Computed values

formula, case, theory, remark, result
amorphous In-Ga-Zn oxide (In:Ga:Zn = 1:1:4), "O atom (bonded to 1 In and 2 Zn at 1.97 to 2.05 Å), defect-free, quenched sample 1", r²SCAN with semicore states, such values missed their lab check; a learned potential made the glass, quadrupole coupling C_Q of ¹⁷O 6.08 MHz
reduced-density amorphous InGaZnO₄ (ρ = 4.75 g cm⁻³), "O atom (bonded to 1 In, 1 Ga and 1 Zn at 1.85 to 2.11 Å), quenched sample no. 2, free of defects", r²SCAN with semicore states, such values missed their lab check; a learned potential made the glass, quadrupole coupling C_Q of ¹⁷O 5.20 MHz
amorphous In-Zn oxide (In:Zn = 1:1), "O atom (bonded to 1 In and 3 Zn; 2.96 Å from the defect) at an O vacancy holding one H (charge -1; as H on metal; the missing O was bonded to 1 In and 3 Zn; nearest metals Zn at 1.8 Å, Zn at 2.1 Å, In at 2.2 Å, Zn at 2.4 Å and Zn at 3.3 Å)", r2SCAN meta-GGA, "such values missed their lab check; a learned potential made the glass; it may ionize in a larger cell; metals trap two of the electrons, and in HSE06 such forms are almost never as stable as charge +1", quadrupole coupling C_Q of ¹⁷O 3.05 MHz; field-gradient asymmetry η 0.79
amorphous In-Ga-Zn oxide (In:Ga:Zn = 2:1:1), "O atom (bonded to 1 In, 1 Ga and 1 Zn; 1.89 Å from the defect) at interstitial H (charge +1; as a hydroxyl; nearest metals Ga at 2.4 Å, In at 2.7 Å, In at 2.8 Å, Ga at 2.9 Å and Zn at 3.0 Å)", LAK on r²SCAN geometries, such values missed their lab check; a learned potential made the glass, quadrupole coupling C_Q of ¹⁷O 2.80 MHz
In₂O₃ (amorphous), "O atom (bonded to 4 In; 3.58 Å from the defect) at an O vacancy holding one H (charge +1; as H on metal; the missing O was bonded to 3 In; nearest metals In at 2.3 Å, In at 2.7 Å, In at 2.8 Å, In at 2.8 Å and In at 3.6 Å)", r2SCAN meta-GGA, such values missed their lab check; a learned potential made the glass, quadrupole coupling C_Q of ¹⁷O -2.03 MHz; field-gradient asymmetry η 0.76
amorphous oxide of In and Zn in the atomic ratio 2:1, "O atom (bonded to 2 In and 2 Zn at 2.00 to 2.19 Å), quenched sample no. 1, free of defects", r²SCAN with semicore states, such values missed their lab check; a learned potential made the glass, quadrupole coupling C_Q of ¹⁷O -2.69 MHz
amorphous oxide of In and Zn in the atomic ratio 1:2, "O atom (bonded to 3 In and 1 Zn; 2.71 Å from the defect) at an O vacancy holding one H (charge +1; as H on metal; the missing O was bonded to 4 In; nearest metals In at 1.9 Å, In at 2.2 Å, In at 2.5 Å, Zn at 2.9 Å and In at 2.9 Å)", LAK on r²SCAN geometries, such values missed their lab check; a learned potential made the glass, quadrupole coupling C_Q of ¹⁷O 2.85 MHz
amorphous In-Ga-Zn oxide (In:Ga:Zn = 4:2:3), "O atom (bonded to 1 In and 2 Ga; 3.59 Å from the defect) at an O vacancy (charge 0; the missing O was bonded to 3 In; nearest metals In at 1.6 Å, In at 2.0 Å, In at 2.2 Å, Ga at 3.0 Å and Zn at 3.2 Å)", LAK on r²SCAN geometries, such values missed their lab check; a learned potential made the glass, quadrupole coupling C_Q of ¹⁷O 4.99 MHz
amorphous indium gallium zinc oxide with an atomic ratio of In:Ga:Zn = 3:1:2, "O atom (bonded to 3 In and 1 Zn at 2.05 to 2.45 Å), quenched sample no. 2, free of defects", HSE06 on r²SCAN geometries, such values missed their lab check; a learned potential made the glass, quadrupole coupling C_Q of ¹⁷O -2.66 MHz
amorphous indium gallium zinc oxide with an atomic ratio of In:Ga:Zn = 1:3:2, "O atom (bonded to 1 Ga and 2 Zn; 3.55 Å from the defect) at interstitial H (charge -1; as a hydroxyl; nearest metals Ga at 2.4 Å, Ga at 2.5 Å, Ga at 2.5 Å, Ga at 2.7 Å and In at 3.3 Å)", HSE06 on r²SCAN geometries, "such values missed their lab check; a learned potential made the glass; it may ionize in a larger cell; metals trap two of the electrons, and in HSE06 such forms are almost never as stable as charge +1", quadrupole coupling C_Q of ¹⁷O 5.52 MHz
Ga₂O₃ (amorphous), "O atom (bonded to 3 Ga; 2.74 Å from the defect) at an O vacancy holding one H (charge -1; as H on metal; the missing O was bonded to 3 Ga; nearest metals Ga at 1.3 Å, Ga at 1.6 Å, Ga at 2.6 Å, Ga at 3.5 Å and Ga at 3.5 Å)", r2SCAN meta-GGA, "such values missed their lab check; a learned potential made the glass; metals trap two of the electrons, and in HSE06 such forms are almost never as stable as charge +1", quadrupole coupling C_Q of ¹⁷O 6.44 MHz; field-gradient asymmetry η 0.25
amorphous In-Ga-Zn oxide (In:Ga:Zn = 3:1:1), "O atom (bonded to 2 In and 1 Ga; 3.77 Å from the defect) at interstitial H (charge -1; as H on metal; nearest metals In at 1.8 Å, Ga at 1.8 Å, In at 3.1 Å, Ga at 3.1 Å and In at 3.4 Å)", r2SCAN meta-GGA, "such values missed their lab check; a learned potential made the glass; usually not the lowest form at this charge; the sign means little, as η is near 1", quadrupole coupling C_Q of ¹⁷O -4.18 MHz; field-gradient asymmetry η 0.97